r²SCAN predicts that a neutral vacant Cu site in SrCu3O4 (Pm-3n) (32-atom simulation cell, with respect to the elemental phases) has an E_f of 0.93 eV.
HSE06+D3 predicts that Sb6S4Te5 (C2/m) has a calculated VBM–CBM gap of 0.75 eV.
PET-OMat-S (machine-learned potential) gives Sr2IrGa2 (C2/m) (remark: without LO-TO splitting) a highest optical phonon frequency at Γ of 191 cm-1.
r²SCAN gives Mg2Pd3Bi (C2/m) a calculated VBM–CBM gap of 0.00 eV.
PBEsol+SOC predicts that MoMn2Al (Fm-3m) (remark: doubtful) has an electronic DOS in a window of about ±0.2 eV centered on the Fermi energy of 1.435 states/eV per atom, a maximum atom-resolved spin moment of 2.550 Bohr magnetons and a largest single-atom μ_orb (magnitude) of 0.028 Bohr magnetons.
PET-MAD-S 1.6 (machine-learned potential) predicts that K2NaZnF6 (Fm-3m) has a lowest ω_opt(Γ) (< 0 if imaginary) of 22.70 cm-1.
HSE06 gives the (010) surface of Bi3SeS3 (P21/m) (9.6 Å film) a calculated VBM–CBM gap of 0.00 eV.
r2SCAN+D3(BJ) gives a Hf atom occupying an Y lattice site (site 2 of 2) in YHBrI (P-6m2) (1 in every 8 substituted) a net μ_spin per cell of 1.001 Bohr magnetons and a maximum atom-resolved spin moment of 0.293 Bohr magnetons.
HSE06 predicts that AuAlSeS (Cm) has a θD from the mean sound velocity of 250.0 K.
PBEsol gives a Zr atom occupying a Ta lattice site in Ta2Co (I4/mcm) (1 in every 16 substituted) an electronic DOS in a window of about ±0.4 eV centered on the Fermi energy of 0.933 states/eV per atom.
HSE06 predicts that the (11-20) surface of KLaS2 (R-3m) (6.4 Å film) has a γ_surf of 0.75 J/m².
rVV10 predicts that Ca2CdI6 (P-31m) has a B0 of 17 GPa.
r2SCAN+rVV10 predicts that an In atom occupying a Ni lattice site in NiTl2OsO6 (Fm-3m) (1 in every 4 substituted) (remark: not the ground state; doubtful) has an energy of substitution of -1.67 eV.
PET-OMAD-S (machine-learned potential) gives La4As2TeS (Imma) a lowest ω_opt(Γ) (< 0 if imaginary) of 52.16 cm-1.
r²SCAN predicts that the (100) surface of LaRuCoB2 (I-4m2) (11.3 Å film) has an electronic DOS in a window of about ±0.2 eV centered on the Fermi energy of 0.502 states/eV per atom.
r²SCAN gives a neutral K-on-Rb antisite defect (site 1 of 2) in Rb2KTlI4 (P2/m) (supercell of 32 atoms) a mean outward relaxation of the nearest neighbours around the defect of -0.073 Å and a largest host-atom relaxation distance of 0.080 Å.
PET-OMat-S (machine-learned potential) predicts that Rh4PtAl5 (110) (P4/mmm) (thickness t = 4.2 Å) has a γ_surf of 1.69 J/m².
LDA gives Fe6Co (11-20) (R-3) (thickness t = 15.7 Å) (remark: doubtful: it includes the strain energy of another functional's geometry) a γ_surf of 3.67 J/m².
PBEsol predicts that Sn3SiO8 (Immm) has a formation energy from the elements of -1.95 eV per atom.
PBE0 predicts that Sb2Sc2Se3Te3 (Cm) has a calculated VBM–CBM gap of 1.44 eV.
optB88-vdW predicts that a neutral Ga vacancy (site 3 of 3) in Sc4PdGa3 (Pmm2) (32-atom cell) has an electronic DOS in a window of about ±0.4 eV centered on the Fermi energy of 0.866 states/eV per atom.
AM05+U gives MgTi2O4 (Cmcm) a calculated VBM–CBM gap of 0.00 eV.
PBEsol predicts that Al substituting for Zn in ZnInSn (F-43m) (1 in 8) has an energy of substitution of 0.16 eV.
PBEsol predicts that RbCdInCl6 (P312) has a volume per atom of 31.0 Å^3/atom.